At the HSE level, V2LuLaO8 (#119) (remark: doubtful: it includes the strain energy of another functional's geometry) shows an alloy formation enthalpy from the I41/amd parent compounds LuVO4 and LaVO4 of 25.49 meV/atom.